Calculated properties

Formula; Space group; Case; Functional; Result
PtNiCu2; C2/m; -; PBEsol; computed E_g 0.00 eV
Rb2Sr2Cl3I3; Pmmm; -; HSE06@PBE; computed E_g 4.52 eV
Ge2Ga2Te5; P-3m1; -; r2SCAN+rVV10; "lattice parameter along the a axis 4.089 Å; lattice parameter c 16.74 Å; ρ 6.321 g/cm3; nearest-neighbor distance averaged over all atoms 2.814 Å"
P2SeS2; -; 2D form, fixed As2SeS2 cell; HSE06; computed E_g 3.18 eV